Calculated properties

Calculations on MoFe2B4 (space group Immm) (-2% biaxial strain in the (001) plane) with GGA-PBEsol yield a total magnetic moment per atom of 0.20 Bohr magnetons per atom.

With optB86b-vdW, we obtain for CdMgSTe (space group I-4m2) an electronic density of states near the Fermi level (within about 0.2 eV) of 0.117 states/eV per atom.

With QSGW, we obtain for Sc2PbZrO6 (space group R3) an optical absorption threshold at 10 per micron of 5.728 eV, a reflectance (589 nm) of 12.97 %, a real refractive index (589 nm) of 2.126, an extinction coefficient k at 589 nm of 0.000, a real refractive index (193 nm) of 2.667 and an extinction coefficient k at 193 nm of 0.282.

With TASK, we obtain for TlGaF6 (space group R-3) (+3% biaxial strain in the (0001) plane, other dimensions held) (remark: doubtful) a hole conductivity effective mass (directional harmonic mean) of 2.303 m₀.

Calculations on HgBe3S3Se (space group Pmm2) with r²SCAN yield a heat of formation of -0.84 eV atom⁻¹.

With OFR2, we obtain for IrRhSi2 (space group P2_1/m) (+0.5% biaxial strain in the (010) plane) a V/N of 13.9 Å^3/atom.

Calculations on CrAu2Ni (space group I-4m2) with TASK yield a total magnetic moment per atom of 0.06 Bohr magnetons per atom.

Calculations on Cd6Zn4Se2TeS7 (space group Pm) with HSE yield a computed lowest direct band-gap energy E_dir of 1.109 eV.

Calculations on ZrTiFe2Ir2Ga2 (space group I222) with r²SCAN yield an E_rel (reference: P-4m2 ordering, 100% unlike pairs) of 92.35 meV atom⁻¹.

Calculations on SrLaAgZn (space group Pm) with GGA-PBEsol yield an electronic density of states near the Fermi level (within about 0.4 eV) of 0.947 states/eV per atom.

With HSE, we obtain for CsHBr2 (space group I4/mcm) (+1.5% shear strain between [110] and [001]) a computed lowest direct band-gap energy E_dir of 5.658 eV, an elastic strain energy of -0.397 meV atom⁻¹ and a shearing stress of 0.068 GPa.

Calculations on tetragonal lanthanum vanadate (+2% uniaxial strain along [100], other dimensions held) with TPSS yield a conduction-band effective mass of 1.26 m₀.

With r²SCAN, we obtain for Ba2VO3H (space group Immm) (at 12 GPa) a total magnetic moment per atom of 0.00 Bohr magnetons per atom.

Calculations on ordered Na0.75Li0.25O (space group Amm2) with SevenNet-0 (machine-learned potential) yield a lowest zone-centre optic mode frequency (negative when imaginary) of 20.30 cm^-1.

With GGA-PBEsol, we obtain for CsRbBa2P2 (space group P-4m2) (remark: doubtful) an average electronic part of the relative permittivity of 7.188 and a mean long-wavelength refractive index of 2.681.

Calculations on YTaN2O (space group Pmc2_1) (at 10 GPa) with GGA-PBEsol yield a V/N of 11.8 Å^3/atom.